Simulation summary

* GeMo₂Si₅Ta (Cm): r2SCAN average Ta-site bond length (10 nearest neighbors) 2.660 Å
* GeSi₅TaW₂ (Cm): PBE average Ta-site bond length (10 nearest neighbors) 2.687 Å